Calculated properties

* NbNiAl2 (I-4m2), +3% biaxial strain in the (001) plane, other dimensions held: GGA-PBEsol lowest optical phonon at the zone centre (negative if imaginary) 107.8 cm⁻¹
* As, freestanding sheet, uniaxially strained in-plane by +1%, normal to a shortest lattice vector: GGA-PBEsol ionization potential 4.10 eV
* monoclinic cadmium zinc niobium selenide CdZnNb2Se7 (C2, #5): GGA-PBE (remark: doubtful) mean electron effective mass 0.93 electron masses
* Ce2CdSnO6 (R3): GGA-PBEsol (remark: doubtful) hole mass (harmonic mean over directions) 2.025 m_e